Crystal  System  Theory  Remark  a_iso(²⁷Al) [MHz]  ²⁷Al dipolar hyperfine coupling b (A∥ = a_iso + 2b) [MHz]
corundum (Al2O3)  nitrogen at the oxygen position adjacent to magnesium at the aluminum position (NO–MgAl), charge -1, spin 1/2, about C1 symmetry, nucleus: Al with 1 N at 1.86 Å and 5 O at 1.86 to 2.01 Å, 1.86 Å from the atom with the most spin  DD-PBE0 on HSE06 geometries  the isotropic part lacks core polarization  -34.2  0.60
AlN  oxygen at the nitrogen position adjacent to oxygen at the nitrogen position (ON–ON), charge -1, spin 1/2, about C1 symmetry, nucleus: Al with 4 N at 1.85 to 1.90 Å, 5.32 Å from the atom with the most spin  DD-PBE0 on HSE06 geometries  this charge is never the stable one; the isotropic part lacks core polarization  28.5  1.38